Simulation summary

Calculations on an O atom (neighbours Ga at 1.80 Å (which has 3 O), Ga at 1.91 Å (4 O), Zn at 1.96 Å (4 O); 4.36 Å from the defect) at an O vacancy holding one H (charge 0; as H on metal; the missing O was bonded to 2 In and 2 Zn; nearest metals In at 2.0 Å, Zn at 2.2 Å, Zn at 2.2 Å, In at 2.2 Å and Ga at 2.7 Å) in amorphous InGaZnO4 with a low mass density of 5.24 g cm⁻³ with HSE06 on r²SCAN geometries (remark: a learned potential made the glass; it may ionize in a larger cell; this form is never the stable one in HSE06) yield a N_s↑ − N_s↓ in the atom's PAW sphere of 0.006 electrons and a p-electron spin moment of the atom within its PAW sphere of 0.069 electrons.

Calculations on Pt at the Σ9 (221)[1-10] symmetric tilt grain boundary in bcc Mo (one solute atom per 0.89 nm²) with RPBE (remark: only its sign in r2SCAN was checked against measurements) yield a free-surface minus interface segregation energy per solute atom (Rice-Wang, negative = embrittling), with the most stable site on either fracture surface of -0.13 eV.

Calculations on the reaction C2H5* → H* + C2H4(g) (β-hydride elimination; the group's β H atom goes to a surface N atom that is three or more bonds from its site) at two bonded surface atoms (In-C2H5 and N-H) on otherwise bare InN(10-10) (1.61 nm² slab cell) with r²SCAN+rVV10 yield a d(H–N) at the TS (bond formed) of 1.34 angstrom, a TS bond length of the C–H bond that is cleaved of 1.32 angstrom, a R(In-C) in the transition-state geometry, shorter of the two bonds broken of 2.23 angstrom, a TS bond length of the longer of the two In–C bonds that are cleaved of 3.14 angstrom and a lower bound on the imaginary vibrational wavenumber of the transition state of 2018 cm⁻¹.

Calculations on zinc-blende-phase AlN alloyed with P on 2.08% of the anion sublattice (relaxed lattice, Al48PN47 simulation cell) with HSE06 on r²SCAN+rVV10 geometries (remark: not checked against measurements) yield a VBM position with the wurtzite VBM as zero, anion-aligned of -0.13 eV and an E_CBM − E_CBM(wurtzite), aligned at the anions of -1.35 eV.

With r²SCAN, we obtain for an O atom (bonded to 1 In, 2 Ga and 1 Zn; 3.63 Å from the defect) at interstitial H (charge +1; as a hydroxyl; nearest metals Ga at 2.5 Å, Ga at 2.5 Å, Zn at 2.9 Å, In at 3.0 Å and In at 4.0 Å) in amorphous In-Ga-Zn oxide (In:Ga:Zn = 1:2:1) (remark: such values missed their lab check; a learned potential made the glass; includes a lasting rearrangement of the glass) a ¹⁷O quadrupole coupling constant (C_Q) of -3.03 MHz and an EFG asymmetry parameter η of 0.44.

With r²SCAN+rVV10 with HSE06 band edges, we obtain for a Cu interstitial (Cu_i) in triclinic ordered GeSe0.25S0.75 (space group P-1) (chemically ordered alloy, elemental reservoirs (Δμ_i = 0 for all species)) (remark: a lower state may be missing; not checked against measurements) a formation energy (E_F = E_g/2) of 0.79 eV and a q minimizing the formation energy E_f(q) at E_F = E_g/2 above the VBM of 1 e.

Calculations on an O atom (bonded to 2 In and 2 Ga; 3.98 Å from the defect) at interstitial H (charge -1; as H on metal; nearest metals In at 1.9 Å, In at 2.0 Å, Zn at 2.7 Å, Ga at 2.9 Å and In at 3.4 Å) in amorphous In-Ga-Zn-O (In:Ga:Zn = 3:1:1) with r²SCAN (remark: not checked against measurements; a learned potential made the glass; usually not the lowest form at this charge; without the cell's charged background, about 0.2 eV higher per unit of positive charge; with the core hole its sign may differ) yield an initial-state oxygen 1s core-electron binding energy minus its mean value in the film without defects of 0.78 eV and an initial-state oxygen 1s core-electron binding energy minus that of the same atom without the defect of 0.08 eV.

Calculations on an N atom (bonded to H and 2 C, and to Ti of the surface) of intact adsorbed HNEtMe on clean TiN(100) (coverage = 0.86/nm2) with RPBE ΔSCF on r²SCAN+rVV10 geometries (remark: not checked against measurements; the hole is probably overscreened in this small cell) yield a core-level N 1s binding-energy shift (relative to N bonded to H and 2 C in gaseous HNEtMe, after adding the adsorbate-free surface's work function) of -1.07 eV.

With PW6B95-D3(BJ)//ωB97X-D3(BJ), we obtain for an intermediate of the gas-phase ligand exchange WHF5 + AlH3 → WH2F4 + AlH2F (singlet, with both the old and the new bonds) (remark: not checked against measurements) a relative enthalpy at 298 K (vs. separated reactants) of -176.4 kJ/mol.

With HSE06 on r²SCAN geometries, we obtain for a Zn atom (bonded to 4 O; 3.51 Å from the defect) at an O vacancy (charge 0; the missing O was bonded to 1 In and 3 Zn; nearest metals Zn at 1.5 Å, Zn at 2.0 Å, Zn at 2.4 Å, In at 2.5 Å and Zn at 3.1 Å) in In-Zn-O in the amorphous phase (In:Zn at. ratio 1:5) (remark: such values missed their lab check; a learned potential made the glass) a C_Q(⁶⁷Zn) of -9.5 MHz.

With ωB97M-V/SMD//B3LYP-D4 with no outer waters, we obtain for the aqueous conversion of [B(H2PO4)2(OH)(H2O)] (tetrahedral, singlet, ligand bound by 2 phosphoryl O, protonated at phosphoryl O ×4) to [B(H2PO4)2(OH)] (trigonal planar, singlet, ligand bound by 2 phosphoryl O, protonated at phosphoryl O ×4) (balanced by liquid water; ligand, in any protonation state: phosphate) (remark: not checked against measurements) a standard-state Gibbs free energy change (25 °C) of 7.1 kJ/mol.

With r²SCAN+rVV10 + harmonic transition-state theory on rescaled r²SCAN geometries and vibrations, we obtain for P migration by the interstitial mechanism in Ni2Al3 (space group P-3m1) (at rest P takes a site of Al and pushes that atom out, in the fastest direction, within the (001) plane, under 1 bar each of PH3 and H2, as if the solution stayed dilute and no compound formed) (remark: not checked against measurements; one saddle of the network is mostly a move of host atoms, with an assumed prefactor) a base-10 logarithm of the permeability in atoms per meter per second at 100 °C of 1.8 and a base-10 logarithm of the permeability in atoms per meter per second at 400 °C of 11.4.

Calculations on the reaction AlMe3 → AlMe2* + Me* (dissociative adsorption) on uncovered Al(111) surface (1.10 nm² slab cell) with RPBE//r²SCAN+rVV10 (remark: r2SCAN+rVV10 missed its lab check on barriers) yield an activation barrier from the adsorbed state of 0.19 eV, a ΔE‡ measured from the infinitely separated reactants of 0.35 eV, a backward reaction barrier of 0.08 eV and an overall reaction barrier, maximum energy rise from any state to a subsequent state of 0.35 eV.

Calculations on substitutional S next to substitutional S (SSi–SSi) in diamond cubic Si (space group Fd-3m) (M_tot = 0 μ_B at q = +2, M_tot = 1 μ_B at q = +1) with HISS (remark: such values missed their lab check) yield a vertical optical emission energy, conduction band to defect, charge +2 before capture of 0.33 eV, a vertical electron photoionization energy of the defect in charge state +1 of 0.37 eV, a vertical emission energy for radiative hole capture at charge state +1 of 1.05 eV and a vertical optical transition energy for hole ionization at q = +2 of 1.09 eV.

With r²SCAN with a full core hole, we obtain for an O atom (neighbours Ga at 1.85 Å (which has 4 O), Ga at 1.86 Å (4 O), Ga at 1.93 Å (3 O); 3.13 Å from the defect) at an O vacancy (charge 0; the missing O was bonded to 3 Ga; nearest metals Ga at 1.4 Å, Ga at 1.6 Å, Ga at 2.3 Å, Ga at 3.4 Å and Zn at 3.4 Å) in amorphous Ga-Zn oxide (Ga:Zn = 2:1) (1 eV broadening, energy scale calibrated to ZnO's measured peak) (remark: such values missed their lab check; a learned potential made the glass) a photon energy at which the O K-edge absorption cross section first reaches 0.25 Mb of 533.01 eV, a center of mass of the O K-edge XAS spectrum between 528 and 548 eV of 538.86 eV, a position of the 1st of 3 absorption peaks at the O K edge of 534.6 eV, an energy position of oxygen K-edge XANES peak 2 of 3 of 538.7 eV and an O K-edge absorption peak energy (3rd of 3 peaks) of 546.2 eV.

Calculations on an F atom (in F5W; bonded to W; one of 5 alike) of the adsorbed product of the step Si-H* + WF6 → Si-WF5* + HF on Si0.5Ge0.5(100)-(2×1), with one H on each dimer atom (coverage 0.82 per nm²) with r²SCAN ΔSCF on r²SCAN+rVV10 geometries (remark: its lab check passed, but had no case like this; one random arrangement of the alloy; the product may have lower forms; less sure, as electrons probably drifted into a level that the hole pulls down) yield an E_B(F 1s) (adsorbate-free surface E_vac = 0, calibrated to one experimental line) of 689.71 eV.